Mn3TlO6 (Cm) by r²SCAN+rVV10 -> volume 14.1 Å³ per atom